Simulation summary

Task: estimate the r2SCAN meta-GGA result for an O atom (bonded to 2 Ga and 1 Zn; 2.95 Å from the defect) at an O vacancy holding two H (charge 0; as two H on metals; the missing O was bonded to 2 Ga and 1 Zn; nearest metals Zn at 1.8 Å, Ga at 2.0 Å, Ga at 2.2 Å, In at 3.6 Å and Zn at 3.7 Å) in amorphous InGaZnO4 generated with a cooling rate of 270 K/ps (remark: not checked against measurements; a learned potential made the glass; includes a lasting rearrangement of the glass; with the core hole its sign may differ).
Answer: O 1s XPS binding energy shift (initial-state approximation) referenced to the mean of all O sites in the defect-free film 0.03 eV and O 1s BE shift (initial state only, same atom, defective minus pristine) 0.50 eV

Task: estimate the r2SCAN meta-GGA result for an O atom (bonded to 2 In and 1 Zn; to 1 In, 1 Ga and 1 Zn without the defect; 2.95 Å from the defect) at an O vacancy holding two H (charge +2; as one H on metal and a hydroxyl; the missing O was bonded to 4 In; nearest metals In at 2.0 Å, In at 2.2 Å, In at 2.3 Å, In at 2.5 Å and Ga at 3.5 Å) in In-Ga-Zn oxide (amorphous, 3:1:2 metal atomic ratio) (remark: not checked against measurements; a learned potential made the glass; includes a lasting rearrangement of the glass; without the cell's charged background, about 0.2 eV higher per unit of positive charge; with the core hole its sign may differ).
Answer: O 1s XPS binding energy shift (initial-state approximation) referenced to the mean of all O sites in the defect-free film -0.04 eV and O 1s BE shift (initial state only, same atom, defective minus pristine) 0.12 eV

Q: What does r2SCAN meta-GGA give for an O atom (neighbours Ga at 1.85 Å (which has 4 O), In at 2.16 Å (6 O), In at 2.16 Å (5 O); 2.09 Å from the defect) at an O vacancy (charge +2; the missing O was bonded to 2 In and 1 Ga; nearest metals In at 2.1 Å, In at 2.2 Å, Ga at 2.2 Å, In at 3.2 Å and In at 3.9 Å) in In-Ga-Zn oxide (amorphous, 4:1:1 metal atomic ratio) (remark: not checked against measurements; a learned potential made the glass; without the cell's charged background, about 0.2 eV higher per unit of positive charge; with the core hole its sign may differ)?
A: The O 1s XPS binding energy shift (initial-state approximation) referenced to the mean of all O sites in the defect-free film is 0.71 eV and the O 1s BE shift (initial state only, same atom, defective minus pristine) is 0.78 eV.

Task: estimate the r2SCAN meta-GGA result for an O atom (bonded to 2 Ga and 1 Zn; 3.10 Å from the defect) at an O vacancy holding one H (charge -1; as H on metal; the missing O was bonded to 2 Ga and 1 Zn; nearest metals Zn at 1.2 Å, Ga at 1.8 Å, Ga at 2.2 Å, Zn at 3.1 Å and Zn at 3.6 Å) in amorphous In-Ga-Zn oxide (In:Ga:Zn = 1:3:2) (remark: not checked against measurements; a learned potential made the glass; metals trap two of the electrons, and in HSE06 such forms are almost never as stable as charge +1; includes a lasting rearrangement of the glass; without the cell's charged background, about 0.2 eV higher per unit of positive charge; with the core hole its sign may differ).
Answer: O 1s XPS binding energy shift (initial-state approximation) referenced to the mean of all O sites in the defect-free film 0.28 eV and O 1s BE shift (initial state only, same atom, defective minus pristine) 0.20 eV

Q: What does r2SCAN meta-GGA give for an O atom (bonded to 3 In; 3.51 Å from the defect) at an O vacancy holding one H (charge +1; as H on metal; the missing O was bonded to 1 In and 2 Ga; nearest metals Ga at 2.1 Å, Ga at 2.5 Å, In at 3.1 Å, Ga at 3.2 Å and Ga at 3.6 Å) in a-InGaO (In:Ga = 2:1) (remark: not checked against measurements; a learned potential made the glass; without the cell's charged background, about 0.2 eV higher per unit of positive charge; with the core hole its sign may differ)?
A: The O 1s XPS binding energy shift (initial-state approximation) referenced to the mean of all O sites in the defect-free film is -0.30 eV and the O 1s BE shift (initial state only, same atom, defective minus pristine) is 0.26 eV.

Task: estimate the r2SCAN meta-GGA result for an O atom (bonded to 1 In, 2 Ga and 1 Zn; 2.87 Å from the defect) at an O vacancy holding one H (charge +1; as H on metal; the missing O was bonded to 1 In, 1 Ga and 1 Zn; nearest metals Ga at 1.8 Å, Zn at 2.0 Å, In at 2.5 Å, Zn at 3.3 Å and In at 3.8 Å) in In-Ga-Zn oxide (amorphous, 5:1:6 metal atomic ratio) (remark: not checked against measurements; a learned potential made the glass; without the cell's charged background, about 0.2 eV higher per unit of positive charge; with the core hole its sign may differ).
Answer: O 1s XPS binding energy shift (initial-state approximation) referenced to the mean of all O sites in the defect-free film 0.83 eV and O 1s BE shift (initial state only, same atom, defective minus pristine) 0.03 eV

Q: What does r2SCAN meta-GGA give for an O atom (bonded to 4 In; 3.19 Å from the defect) at interstitial H (charge -1; as a hydroxyl; nearest metals In at 2.5 Å, In at 2.6 Å, In at 2.6 Å, In at 2.7 Å and In at 3.0 Å) in amorphous In-Zn oxide (In:Zn = 5:1) (remark: not checked against measurements; a learned potential made the glass; it may ionize in a larger cell; metals trap two of the electrons, and in HSE06 such forms are almost never as stable as charge +1; includes a lasting rearrangement of the glass; without the cell's charged background, about 0.2 eV higher per unit of positive charge; with the core hole its sign may differ)?
A: The O 1s XPS binding energy shift (initial-state approximation) referenced to the mean of all O sites in the defect-free film is -0.45 eV and the O 1s BE shift (initial state only, same atom, defective minus pristine) is -0.44 eV.

Q: What does r2SCAN meta-GGA give for an O atom (bonded to 1 Ga and 2 Zn; to 1 Ga and 3 Zn without the defect; 1.42 Å from the defect) at an O vacancy (charge +2; the missing O was bonded to 1 Ga and 3 Zn; nearest metals Ga at 2.1 Å, Zn at 2.4 Å, Zn at 2.4 Å, Zn at 2.6 Å and Zn at 2.9 Å) in amorphous In-Ga-Zn oxide (In:Ga:Zn = 1:3:6) (remark: not checked against measurements; a learned potential made the glass; includes a lasting rearrangement of the glass; without the cell's charged background, about 0.2 eV higher per unit of positive charge; with the core hole its sign may differ)?
A: The O 1s XPS binding energy shift (initial-state approximation) referenced to the mean of all O sites in the defect-free film is 0.18 eV and the O 1s BE shift (initial state only, same atom, defective minus pristine) is 0.16 eV.